First-principles data

monolayer TaOFCl (NbOI₂ type, ordered Cl/F bridges, metals paired across the chlorine bridges), energy-minimized from a polar starting model by LDA (remark: the same calculation in r2SCAN+rVV10 missed its lab check; it has no polar well) => metal off-center displacement along the metal–oxygen chain axis 0.000 Å
an NbOI2-type monolayer of TaOClI (Cl above, I below), relaxed from a polar start by r2SCAN+rVV10 (remark: this method missed its lab check; it has no polar well) => metal off-center displacement along the metal–oxygen chain axis 0.000 Å